DFT results

When Tc on In's site in bixbyite In2O3 [Ia-3] (charge +3, spin 1/2, on the In site with 6 O at a mean 2.19 Å, about C2 symmetry, nucleus: In with 5 O at 2.12 to 2.18 Å, 3.49 Å from the atom with the most spin, mean of 2 alike) is calculated with PBEsol on HSE06 geometries (remark: the isotropic part lacks core polarization), the Fermi contact hyperfine parameter a of ¹¹⁵In is 44.4 MHz and the ¹¹⁵In dipolar hyperfine coupling T (A∥ = A_iso + 2T) is 1.17 MHz.